DFT results

Q: What does MACE-MPA-0 (machine-learned potential) give for TaAu2 (I4/mmm)?
A: The formation energy per atom is 0.0 eV per atom.

Q: What does PBEsol give for PdPt5 (C2/m)?
A: The formation energy per atom is 0.0 eV per atom.

Q: What does PBEsol give for NiZnF4 (I-4)?
A: The formation energy per atom is -1.7 eV per atom.

Task: estimate the SevenNet-l3i5 (machine-learned potential) result for CsAgTe (P63/mmc).
Answer: formation energy per atom -0.7 eV per atom

Q: What does r2SCAN give for Ir4Ga3Ge (P4/mmm)?
A: The formation energy per atom is -0.3 eV per atom.

Task: estimate the r2SCAN result for MgTa2O6 (C2/m).
Answer: formation energy per atom -3.0 eV per atom

Q: What does HSE06 give for PbSn5Te6 (C2/m)?
A: The formation energy per atom is -0.3 eV per atom.

Task: estimate the MACE-MPA-0 (machine-learned potential) result for Na2TlInCl4 (P2/m).
Answer: formation energy per atom -1.4 eV per atom

Q: What does r2SCAN give for MgZnSe2 (R-3m)?
A: The formation energy per atom is -1.0 eV per atom.

Q: What does HSE06 give for ZnNi2Ga (P4/mmm)?
A: The formation energy per atom is -0.4 eV per atom.

Task: estimate the HSE06 result for PdAg7 (Fm-3m).
Answer: formation energy per atom -0.1 eV per atom

Q: What does LDA give for SrCaCl2 (R-3m)?
A: The formation energy per atom is -1.9 eV per atom.